DFT results

RPBE ΔSCF on r2SCAN+rVV10 geometries run on adsorbate-free Cu (111) facet, surface Cu atom (bonded to 9 Cu, and to 2 C of the adsorbate; 0.1 Å above the adsorbate-free surface's top heavy atom; one of 2 alike) beside reacted LaCp3 (split into C10H10La (on Cu) and C5H5 (on Cu)), adsorbed at a surface density of 1.14 × 10¹⁴ per cm² (remark: its lab check passed, but had no case like this; other products may be lower) finished: Cu 2p3/2 BE (vs. E_F, one-point calibration to experiment) = 932.72 eV, ΔBE(Cu 2p3/2) vs. the substrate peak = -0.09 eV